Crystal, Symmetry, System, Theory, Remark, Result
alpha-beryllium oxide, -, "substitutional P impurity at the O site (P(O)), uncharged, spin moment 1 μ_B per defect, 1e20 defects per cm³", r2SCAN + T-matrix and Boltzmann transport, this method missed its lab check; leaves out scattering by the defect's spin or reorientation; the change in the bonds probably reaches beyond the atoms calculated, mean phonon relaxation rate due to defect scattering at 3 THz 15 ns⁻¹; mean phonon relaxation rate due to defect scattering at 4 THz 90 ns⁻¹; mean phonon relaxation rate due to defect scattering at 6 THz 240 ns⁻¹; mean phonon relaxation rate due to defect scattering at 8 THz 270 ns⁻¹; mean phonon relaxation rate due to defect scattering at 12 THz 140 ns⁻¹; mean phonon relaxation rate due to defect scattering at 16 THz 150 ns⁻¹
monoclinic hafnium oxide, P21/c, "V_Hf, q = -4, defect density 1×10²⁰ cm⁻³, without phonon-carrier scattering", PBEsol (partly with r2SCAN force constants) + T-matrix and Boltzmann transport, the same calculation in r2SCAN missed its lab check on dopants that give free carriers; the defect's scattering is probably a little low; the change in the bonds probably reaches beyond the atoms calculated; the host's anharmonic force constants fit less well than usual; a lower structure may have been missed; this charge state may not be the stable one, mean phonon relaxation rate due to defect scattering at 1.5 THz 36 ns⁻¹; mean phonon relaxation rate due to defect scattering at 2 THz 120 ns⁻¹; mean phonon relaxation rate due to defect scattering at 3 THz 140 ns⁻¹; mean phonon relaxation rate due to defect scattering at 4 THz 120 ns⁻¹; mean phonon relaxation rate due to defect scattering at 6 THz 140 ns⁻¹; mean phonon relaxation rate due to defect scattering at 8 THz 160 ns⁻¹
rutile tin dioxide, -, "substitutional C impurity at the Sn site (C(Sn)), 1×10²⁰ cm⁻³ neutral defects, carbon relaxed off-site into a vacancy–interstitial-like configuration", PBEsol (partly with r2SCAN force constants) + T-matrix and Boltzmann transport, the same calculation in r2SCAN missed its lab check, mean phonon relaxation rate due to defect scattering at 1.5 THz 10 ns⁻¹; mean phonon relaxation rate due to defect scattering at 2 THz 45 ns⁻¹; mean phonon relaxation rate due to defect scattering at 3 THz 130 ns⁻¹; mean phonon relaxation rate due to defect scattering at 4 THz 160 ns⁻¹; mean phonon relaxation rate due to defect scattering at 6 THz 170 ns⁻¹; mean phonon relaxation rate due to defect scattering at 8 THz 150 ns⁻¹
w-aluminum nitride, -, "substitutional Sr impurity at the Al site (Sr(Al)), q = -1, defect density 1×10²⁰ cm⁻³, without phonon-carrier scattering", PBEsol (partly with r2SCAN force constants) + T-matrix and Boltzmann transport, the same calculation in r2SCAN missed its lab check on dopants that give free carriers; the defect's scattering is probably a little low, mean phonon relaxation rate due to defect scattering at 2 THz 7.2 ns⁻¹; mean phonon relaxation rate due to defect scattering at 3 THz 600 ns⁻¹; mean phonon relaxation rate due to defect scattering at 4 THz 140 ns⁻¹; mean phonon relaxation rate due to defect scattering at 6 THz 100 ns⁻¹; mean phonon relaxation rate due to defect scattering at 8 THz 120 ns⁻¹; mean phonon relaxation rate due to defect scattering at 12 THz 100 ns⁻¹
zinc-blende indium arsenide, F-43m, "substitutional Y impurity at the In site (Y(In)), charge q = 0, n_def = 1×10²⁰ cm⁻³", PBEsol (partly with r2SCAN force constants) + T-matrix and Boltzmann transport, the same calculation in r2SCAN missed its lab check; the host's gap nearly or wholly closes in this functional, mean phonon relaxation rate due to defect scattering at 0.5 THz 0.46 ns⁻¹; mean phonon relaxation rate due to defect scattering at 1 THz 27 ns⁻¹; mean phonon relaxation rate due to defect scattering at 1.5 THz 48 ns⁻¹; mean phonon relaxation rate due to defect scattering at 2 THz 24 ns⁻¹
beta-gallium oxide, -, "substitutional Zr impurity at the Ga site (Zr(Ga)), 1×10²⁰ defects per cm³ on octahedral gallium sites, each of charge +1, ignoring scattering by free electrons and holes", PBEsol (partly with r2SCAN force constants) + T-matrix and Boltzmann transport, the same calculation in r2SCAN missed its lab check on dopants that give free carriers; the defect's scattering is probably a little low, mean phonon relaxation rate due to defect scattering at 1.5 THz 1.6 ns⁻¹; mean phonon relaxation rate due to defect scattering at 2 THz 12 ns⁻¹; mean phonon relaxation rate due to defect scattering at 3 THz 63 ns⁻¹; mean phonon relaxation rate due to defect scattering at 4 THz 65 ns⁻¹; mean phonon relaxation rate due to defect scattering at 6 THz 39 ns⁻¹
zincite (zinc oxide), -, "substitutional Ga impurity at the Zn site (Ga(Zn)), q = +1, defect density 1×10²⁰ cm⁻³, without phonon-carrier scattering", r2SCAN + T-matrix and Boltzmann transport, this method missed its lab check on dopants that give free carriers; the defect's scattering is probably a little low; the longest shear waves are probably too slow, mean phonon relaxation rate due to defect scattering at 0.5 THz 0.0091 ns⁻¹; mean phonon relaxation rate due to defect scattering at 1 THz 0.12 ns⁻¹
3C-silicon carbide, F-43m, "substitutional Sb impurity at the C site (Sb(C)), q = +1, defect density 1×10²⁰ cm⁻³, without phonon-carrier scattering", PBEsol (partly with r2SCAN force constants) + T-matrix and Boltzmann transport, the same calculation in r2SCAN missed its lab check on dopants that give free carriers; the defect's scattering is probably a little low, mean phonon relaxation rate due to defect scattering at 2 THz 2.3 ns⁻¹; mean phonon relaxation rate due to defect scattering at 3 THz 44 ns⁻¹; mean phonon relaxation rate due to defect scattering at 4 THz 680 ns⁻¹; mean phonon relaxation rate due to defect scattering at 6 THz 69 ns⁻¹; mean phonon relaxation rate due to defect scattering at 8 THz 130 ns⁻¹; mean phonon relaxation rate due to defect scattering at 12 THz 110 ns⁻¹
α-alumina, R-3c, "substitutional C impurity at the O site (C(O)), charge state -1, 1 unpaired electron, free-carrier scattering neglected, defect concentration 1 × 10²⁰ cm⁻³", PBEsol (partly with r2SCAN force constants) + T-matrix and Boltzmann transport, the same calculation in r2SCAN missed its lab check on dopants that give free carriers; the defect's scattering is probably a little low; leaves out scattering by the defect's spin or reorientation, mean phonon relaxation rate due to defect scattering at 2 THz 0.13 ns⁻¹; mean phonon relaxation rate due to defect scattering at 3 THz 0.68 ns⁻¹; mean phonon relaxation rate due to defect scattering at 4 THz 2.3 ns⁻¹; mean phonon relaxation rate due to defect scattering at 6 THz 27 ns⁻¹; mean phonon relaxation rate due to defect scattering at 8 THz 71 ns⁻¹; mean phonon relaxation rate due to defect scattering at 12 THz 94 ns⁻¹
β-silicon nitride, P63/m, "interstitial H atom (H(i)), q = -1, defect density 1×10²⁰ cm⁻³, without phonon-carrier scattering", PBEsol (partly with r2SCAN force constants) + T-matrix and Boltzmann transport, the same calculation in r2SCAN missed its lab check on dopants that give free carriers; the defect's scattering is probably a little low; this method makes the pure crystal's conductivity far too high, mean phonon relaxation rate due to defect scattering at 2 THz 0.45 ns⁻¹; mean phonon relaxation rate due to defect scattering at 3 THz 3.6 ns⁻¹; mean phonon relaxation rate due to defect scattering at 4 THz 5.7 ns⁻¹; mean phonon relaxation rate due to defect scattering at 6 THz 40 ns⁻¹; mean phonon relaxation rate due to defect scattering at 8 THz 75 ns⁻¹; mean phonon relaxation rate due to defect scattering at 12 THz 76 ns⁻¹
zinc-blende indium phosphide, -, "interstitial B atom (B(i)), q = +1, defect density 1×10²⁰ cm⁻³, without phonon-carrier scattering", HSE06 (partly with r2SCAN force constants) + T-matrix and Boltzmann transport, the same calculation in r2SCAN missed its lab check on dopants that give free carriers; the defect's scattering is probably a little low, mean phonon relaxation rate due to defect scattering at 0.5 THz 0.062 ns⁻¹; mean phonon relaxation rate due to defect scattering at 1 THz 2.5 ns⁻¹; mean phonon relaxation rate due to defect scattering at 1.5 THz 86 ns⁻¹; mean phonon relaxation rate due to defect scattering at 2 THz 51 ns⁻¹; mean phonon relaxation rate due to defect scattering at 3 THz 38 ns⁻¹
zinc-blende GaP, F-43m, "interstitial O, neutral, 1e20 defects/cm³", HSE06 (partly with r2SCAN force constants) + T-matrix and Boltzmann transport, "the same calculation in r2SCAN missed its lab check; rough, as an atom is too loosely held to be harmonic", mean phonon relaxation rate due to defect scattering at 0.5 THz 0.0029 ns⁻¹; mean phonon relaxation rate due to defect scattering at 1 THz 0.12 ns⁻¹; mean phonon relaxation rate due to defect scattering at 1.5 THz 32 ns⁻¹; mean phonon relaxation rate due to defect scattering at 2 THz 7.3 ns⁻¹; mean phonon relaxation rate due to defect scattering at 3 THz 44 ns⁻¹
bixbyite indium oxide, Ia-3, "substitutional Sb impurity at the In site (Sb(In)), In position of site symmetry S6, defect charge +2, defect density 1E20/cm³, electron-phonon scattering not included", HSE06 (partly with r2SCAN force constants) + T-matrix and Boltzmann transport, the same calculation in r2SCAN missed its lab check on dopants that give free carriers; the defect's scattering is probably a little low, mean phonon relaxation rate due to defect scattering at 0.5 THz 0.0061 ns⁻¹; mean phonon relaxation rate due to defect scattering at 1 THz 0.099 ns⁻¹; mean phonon relaxation rate due to defect scattering at 1.5 THz 0.53 ns⁻¹; mean phonon relaxation rate due to defect scattering at 2 THz 1.9 ns⁻¹; mean phonon relaxation rate due to defect scattering at 3 THz 19 ns⁻¹; mean phonon relaxation rate due to defect scattering at 4 THz 52 ns⁻¹
c-boron phosphide, -, "substitutional La impurity at the B site (La(B)), neutral, La relaxed off-center, defect concentration 1 × 10²⁰ cm⁻³", HSE06 (partly with r2SCAN force constants) + T-matrix and Boltzmann transport, "the same calculation in r2SCAN missed its lab check; from a small supercell, whose images affect the defect strongly; rough, as an atom is too loosely held to be harmonic; the force constants are rough", mean phonon relaxation rate due to defect scattering at 1.5 THz 8.8 ns⁻¹; mean phonon relaxation rate due to defect scattering at 2 THz 330 ns⁻¹; mean phonon relaxation rate due to defect scattering at 3 THz 230 ns⁻¹; mean phonon relaxation rate due to defect scattering at 4 THz 48 ns⁻¹; mean phonon relaxation rate due to defect scattering at 6 THz 110 ns⁻¹; mean phonon relaxation rate due to defect scattering at 8 THz 160 ns⁻¹
diamond cubic silicon, -, "Ge on a lattice site (Ge(Si)), charge q = 0, n_def = 1×10²⁰ cm⁻³", r2SCAN + T-matrix and Boltzmann transport, this method missed its lab check, mean phonon relaxation rate due to defect scattering at 1 THz 0.074 ns⁻¹; mean phonon relaxation rate due to defect scattering at 1.5 THz 0.46 ns⁻¹; mean phonon relaxation rate due to defect scattering at 2 THz 2.0 ns⁻¹; mean phonon relaxation rate due to defect scattering at 3 THz 51 ns⁻¹; mean phonon relaxation rate due to defect scattering at 4 THz 90 ns⁻¹; mean phonon relaxation rate due to defect scattering at 6 THz 44 ns⁻¹
wurtzite gallium nitride, P63mc, "substitutional Li impurity at the Ga site (Li(Ga)), q = -2, defect density 1×10²⁰ cm⁻³, without phonon-carrier scattering", r2SCAN + T-matrix and Boltzmann transport, this method missed its lab check on dopants that give free carriers; the defect's scattering is probably a little low, mean phonon relaxation rate due to defect scattering at 1 THz 0.089 ns⁻¹; mean phonon relaxation rate due to defect scattering at 1.5 THz 0.44 ns⁻¹; mean phonon relaxation rate due to defect scattering at 2 THz 1.3 ns⁻¹; mean phonon relaxation rate due to defect scattering at 3 THz 6.6 ns⁻¹; mean phonon relaxation rate due to defect scattering at 4 THz 27 ns⁻¹; mean phonon relaxation rate due to defect scattering at 6 THz 66 ns⁻¹
diamond-cubic Ge, Fd-3m, "C on Ge's site, neutral, 1e20 defects/cm³", r2SCAN + T-matrix and Boltzmann transport, this method missed its lab check, mean phonon relaxation rate due to defect scattering at 0.5 THz 0.0099 ns⁻¹; mean phonon relaxation rate due to defect scattering at 1 THz 0.17 ns⁻¹; mean phonon relaxation rate due to defect scattering at 1.5 THz 1.3 ns⁻¹; mean phonon relaxation rate due to defect scattering at 2 THz 12 ns⁻¹; mean phonon relaxation rate due to defect scattering at 3 THz 71 ns⁻¹; mean phonon relaxation rate due to defect scattering at 4 THz 72 ns⁻¹
rock-salt magnesium oxide, -, "interstitial N atom (N(i)), q = -1, defect density 1×10²⁰ cm⁻³, without phonon-carrier scattering", PBEsol (partly with r2SCAN force constants) + T-matrix and Boltzmann transport, "the same calculation in r2SCAN missed its lab check on dopants that give free carriers; the defect's scattering is probably a little low; rough, as an atom is too loosely held to be harmonic", mean phonon relaxation rate due to defect scattering at 2 THz 75 ns⁻¹; mean phonon relaxation rate due to defect scattering at 3 THz 47 ns⁻¹; mean phonon relaxation rate due to defect scattering at 4 THz 100 ns⁻¹; mean phonon relaxation rate due to defect scattering at 6 THz 150 ns⁻¹; mean phonon relaxation rate due to defect scattering at 8 THz 170 ns⁻¹; mean phonon relaxation rate due to defect scattering at 12 THz 220 ns⁻¹
zinc-blende GaAs, F-43m, "F on As's site, charge +2, F relaxed off the site, no free-carrier scattering, 1e20 defects/cm³", PBEsol (partly with r2SCAN force constants) + T-matrix and Boltzmann transport, the same calculation in r2SCAN missed its lab check on dopants that give free carriers; the defect's scattering is probably a little low, mean phonon relaxation rate due to defect scattering at 0.5 THz 0.26 ns⁻¹; mean phonon relaxation rate due to defect scattering at 1 THz 6.2 ns⁻¹; mean phonon relaxation rate due to defect scattering at 1.5 THz 56 ns⁻¹; mean phonon relaxation rate due to defect scattering at 2 THz 79 ns⁻¹; mean phonon relaxation rate due to defect scattering at 3 THz 81 ns⁻¹; mean phonon relaxation rate due to defect scattering at 4 THz 72 ns⁻¹
zinc-blende GeSi, F-43m, "substitutional Pd impurity at the Ge site (Pd(Ge)), modeled as ordered, uncharged defects at 1E20/cm³", r2SCAN + T-matrix and Boltzmann transport, "this method missed its lab check; rough, as its electronic state depends on the k-points; the real, disordered material conducts heat much less well; rough, as an atom is too loosely held to be harmonic", mean phonon relaxation rate due to defect scattering at 0.5 THz 10 ns⁻¹; mean phonon relaxation rate due to defect scattering at 1 THz 130 ns⁻¹; mean phonon relaxation rate due to defect scattering at 1.5 THz 41 ns⁻¹; mean phonon relaxation rate due to defect scattering at 2 THz 120 ns⁻¹; mean phonon relaxation rate due to defect scattering at 3 THz 94 ns⁻¹; mean phonon relaxation rate due to defect scattering at 4 THz 82 ns⁻¹
diamond (carbon), -, "interstitial Cl atom (Cl(i)), q = -1, defect density 1×10²⁰ cm⁻³, without phonon-carrier scattering", HSE06 (partly with r2SCAN force constants) + T-matrix and Boltzmann transport, "the same calculation in r2SCAN missed its lab check on dopants that give free carriers; from a small supercell, whose images affect the defect strongly", mean phonon relaxation rate due to defect scattering at 4 THz 0.62 ns⁻¹; mean phonon relaxation rate due to defect scattering at 6 THz 6.2 ns⁻¹; mean phonon relaxation rate due to defect scattering at 8 THz 200 ns⁻¹; mean phonon relaxation rate due to defect scattering at 12 THz 130 ns⁻¹; mean phonon relaxation rate due to defect scattering at 16 THz 160 ns⁻¹; mean phonon relaxation rate due to defect scattering at 24 THz 130 ns⁻¹
wurtzite InN, P63mc, "P on In's site, charge +2, no free-carrier scattering, 1e20 defects/cm³", PBEsol (partly with r2SCAN force constants) + T-matrix and Boltzmann transport, the same calculation in r2SCAN missed its lab check on dopants that give free carriers; the defect's scattering is probably a little low; the host's gap nearly or wholly closes in this functional, mean phonon relaxation rate due to defect scattering at 0.5 THz 0.017 ns⁻¹; mean phonon relaxation rate due to defect scattering at 1 THz 0.29 ns⁻¹; mean phonon relaxation rate due to defect scattering at 1.5 THz 1.8 ns⁻¹; mean phonon relaxation rate due to defect scattering at 2 THz 7.9 ns⁻¹; mean phonon relaxation rate due to defect scattering at 3 THz 56 ns⁻¹; mean phonon relaxation rate due to defect scattering at 4 THz 83 ns⁻¹
zinc-blende gallium antimonide, F-43m, "substitutional H impurity at the Sb site (H(Sb)), defect charge -2, off-center H resembling an interstitial next to a vacancy, scattering by free carriers excluded, 1e20 defects per cm³", HSE06 (partly with r2SCAN force constants) + T-matrix and Boltzmann transport, "the same calculation in r2SCAN missed its lab check on dopants that give free carriers; the defect's scattering is probably a little low; from a small supercell, whose images affect the defect strongly; rough, as an atom is too loosely held to be harmonic", mean phonon relaxation rate due to defect scattering at 0.5 THz 0.98 ns⁻¹; mean phonon relaxation rate due to defect scattering at 1 THz 79 ns⁻¹; mean phonon relaxation rate due to defect scattering at 1.5 THz 130 ns⁻¹; mean phonon relaxation rate due to defect scattering at 2 THz 100 ns⁻¹; mean phonon relaxation rate due to defect scattering at 3 THz 140 ns⁻¹
zinc-blende aluminum antimonide, -, "substitutional Te impurity at the Sb site (Te(Sb)), q = +1, defect density 1×10²⁰ cm⁻³, without phonon-carrier scattering", HSE06 (partly with r2SCAN force constants) + T-matrix and Boltzmann transport, the same calculation in r2SCAN missed its lab check on dopants that give free carriers; the defect's scattering is probably a little low, mean phonon relaxation rate due to defect scattering at 0.5 THz 0.0020 ns⁻¹; mean phonon relaxation rate due to defect scattering at 1 THz 0.039 ns⁻¹; mean phonon relaxation rate due to defect scattering at 1.5 THz 0.51 ns⁻¹; mean phonon relaxation rate due to defect scattering at 2 THz 2.6 ns⁻¹; mean phonon relaxation rate due to defect scattering at 3 THz 2.1 ns⁻¹